Simulation summary

Task: estimate the HSE06 on r2SCAN geometries result for an O atom (bonded to 2 In, 1 Ga and 1 Zn; 2.84 Å from the defect) at an O vacancy holding one H (charge +1; as H on metal; the missing O was bonded to 1 In, 2 Ga and 1 Zn; nearest metals Ga at 1.8 Å, Zn at 1.8 Å, In at 2.2 Å, Ga at 2.9 Å and In at 3.7 Å) in a-In–Ga–Zn–O with cation ratio In:Ga:Zn = 2:1:1 (remark: such values missed their lab check; a learned potential made the glass).
Answer: oxygen-17 quadrupolar coupling C_Q 2.27 MHz

Q: What does LAK on r2SCAN geometries give for an O atom (bonded to 3 Ga; to 2 Ga without the defect; 3.79 Å from the defect) at an O vacancy holding one H (charge +1; as H on metal; the missing O was bonded to 3 Ga; nearest metals Ga at 1.8 Å, Ga at 2.1 Å, Ga at 2.4 Å, Ga at 3.2 Å and Ga at 3.5 Å) in amorphous Ga2O3 (remark: such values missed their lab check; a learned potential made the glass)?
A: The oxygen-17 quadrupolar coupling C_Q is 5.30 MHz.

Q: What does HSE06-D3(BJ)//r2SCAN+rVV10 give for the reaction O-Y(MeCp)2* + H2O → O-Y(MeCp)(OH)* + MeCpH (co-reactant's ligand exchange; following O-H* + Y(MeCp)3 → O-Y(MeCp)2* + MeCpH; the grafted Y is bonded to one O and one OH of the surface) on hydroxylated α-cristobalite SiO2(101) (single silanols, 4.9 OH/nm²) (1.63 nm² surface cell) (remark: r2SCAN+rVV10 missed its lab check on barriers)?
A: The ΔE‡ relative to the adsorbed reactants is 0.97 eV, the ETS relative to the separated reactants is -0.03 eV and the reverse barrier height measured from the adsorbed product state is 0.36 eV.

Q: What does DFT-r2SCAN give for an O vacancy near the interface of SiO2 on Si(001) (1.1 Å into the amorphous SiO2 from interface 1) (remark: one site in one model; one charge is only metastable; the same calculation in HSE06 missed its lab check)?
A: The E(+2/0) − EV, with EV of Si is -0.89 eV and the E(+1/0) − EV, with EV of Si is -2.05 eV.

Task: estimate the HSE06 ΔSCF on r2SCAN+rVV10 geometries result for an F atom (bonded to Si, and to Hf of the surface) of intact adsorbed SiMe3F on OH-terminated amorphous HfO2 (6.7 OH nm⁻²) (coverage = 0.84/nm2) (remark: its lab check passed, but had no case like this; one small patch, and a learned potential made the glass).
Answer: F 1s binding energy (referenced to the vacuum level of the adsorbate-free surface, calibrated to one measured line) 691.52 eV

Q: What does DFT-r2SCAN give for an O atom (bonded to 1 In and 3 Zn; 3.29 Å from the defect) at an O vacancy holding one H (charge +1; as H on metal; the missing O was bonded to 1 In, 1 Ga and 1 Zn; nearest metals Ga at 1.9 Å, Zn at 2.2 Å, Zn at 2.7 Å, In at 3.0 Å and Ga at 3.7 Å) in a-In–Ga–Zn–O with cation ratio In:Ga:Zn = 2:1:2 (remark: such values missed their lab check; a learned potential made the glass)?
A: The oxygen-17 quadrupolar coupling C_Q is -2.89 MHz and the EFG asymmetry parameter η is 0.33.

Q: What does PBEsol on HSE06 geometries give for nitrogen substituting for oxygen next to nitrogen substituting for oxygen in anatase titanium dioxide (charge +1, spin 1/2, about Cs symmetry, nucleus: Ti with 5 O at 1.93 to 2.01 Å and 1 N at 2.05 Å, 2.05 Å from the atom with the most spin) (remark: this charge is never the stable one)?
A: The local spin population from Voronoi analysis is 0.147 electrons.

Task: estimate the RPBE on rescaled rev-vdW-DF2 geometries result for Si/Ti-terminated TiSi(210) with one outermost Si atom replaced by Br (axes labelled so that b < c < a, relaxed Br sits off its lattice site) (remark: the same calculation in rev-vdW-DF2 missed its lab check on pure metals).
Answer: E_sub (Br from HBr(g) − ½H2(g), Si to Si(s)) -0.12 eV and solute segregation energy (zero at the corresponding site 5.0 Å deep, negative where this site is more stable) -3.74 eV

Q: What does optB88-vdW on rev-vdW-DF2 geometries give for an ordered monolayer of the phosphonic acid C11H25O4P (R-PO(OH)2 → RPO3H* + ½ H2, R = 11-hydroxyundecyl) on bare TiN(100) surface (2-molecule cell, 4.48 molecules/nm²) (remark: not checked against measurements)?
A: The energy change per molecule on reaction of the gas with the uncoated surface (negative if energy is released) is -4.63 eV.

Task: estimate the r2SCAN+rVV10 result for a loss peak (mostly the wag of CH2 bonded to C and three Mo) in the infrared difference spectrum (after less before, reacting groups only, field normal to the surface, 20 cm-1 line width) of the step Et* + H* → C2H6 (earlier: C2H6 dissociates at a bond to H) on bare Mo(110) (1.1 nm² cell) (remark: such values missed their lab check in r2SCAN+rVV10; the product may have lower forms).
Answer: ω_harm 1197 1/cm

Q: What does r2SCAN ΔSCF on r2SCAN+rVV10 geometries give for a surface O atom (bonded to 4 La; 1.1 Å below the adsorbate-free surface's top heavy atom) beside reacted SiH2I2 (split into H2ISi (on La and O) and I (on La)) on bare hexagonal La2O3(0001) surface (coverage = 0.83/nm2) (remark: its lab check passed, but had no case like this; the substrate's O line converged slowly; other products may be lower; a little less sure, as it converged slowly)?
A: The O 1s chemical shift referenced to the substrate's own O 1s line is -0.32 eV and the final-state contribution to the O 1s core-level shift relative to the substrate peak is 0.08 eV.

Q: What does r2SCAN+rVV10 give for Hf(NMe2)4 adsorbed on fluorinated rutile SnO2(110), with 4.7 terminal F and 4.7 bridging F per nm² (intact molecule, surface coverage 0.78 nm^-2) (remark: a lower structure may have been missed; at best metastable, as a reacted form is lower in r2SCAN+rVV10)?
A: The adsorption energy contribution from nonlocal vdW correlation is -0.83 eV.

Task: estimate the DFT-r2SCAN result for an F-decorated N vacancy near the interface of Al0.25Ga0.75N grown pseudomorphically on GaN(0001) (1.0 Å into the Al0.25Ga0.75N from interface 1, the Ga face, (0001), of GaN against Al0.25Ga0.75N) (remark: one site in one model; not checked against measurements).
Answer: binding energy (positive if bound) relative to interstitial F 4.5 Å into the Al0.25Ga0.75N (Fermi level at the VBM of GaN) 6.56 eV, binding energy (positive if bound) relative to interstitial F 4.5 Å into the Al0.25Ga0.75N (Fermi level at mid-gap of GaN) 4.20 eV and binding energy (positive if bound) relative to interstitial F 4.5 Å into the Al0.25Ga0.75N (Fermi level at the CBM of GaN) 2.24 eV

Q: What does B3LYP-D4/C-PCM give for the first intermediate in the aqueous cleavage of the Si-O bond of Si(NH2)(OH)2-OSiH3 (a cluster model of silicon oxynitride) by OH⁻ with N(CH3)4⁺ (3 further explicit waters, etchant at 1 mol/L, its parts already together, associative path; at this point: adduct)?
A: The silicon–oxygen separation along the bond to the leaving group is 1.770 angstrom.

Task: estimate the DD-PBE0 result for interstitial O in amorphous Ga-Zn oxide (Ga:Zn = 1:2) (at a site where it rests at charge 0 as a peroxide ion, with O bonded to Ga at 1.97 Å, Zn at 2.29 Å, and O bonded to Zn at 2.05 Å, Ga at 2.11 Å, Zn at 2.21 Å, Fermi level at the conduction band minimum, against ½O2) (remark: a learned potential made the glass; not checked against measurements, and a related check on crystals missed; a single hole may be bound too weakly; one site in one model).
Answer: charged-state formation energy (q = -1) -0.50 eV

Task: estimate the LAK on r2SCAN geometries result for a Ga atom (bonded to 4 O; 2.38 Å from the defect) at an O vacancy holding two H (charge +2; as one H on metal and a hydroxyl; the missing O was bonded to 4 In; nearest metals In at 2.1 Å, In at 2.2 Å, In at 2.5 Å, In at 2.6 Å and Ga at 3.6 Å) in amorphous In-Ga oxide (In:Ga = 2:1) (remark: such values missed their lab check; a learned potential made the glass).
Answer: ⁷¹Ga quadrupole coupling C_Q (eQV_zz/h) 21.0 MHz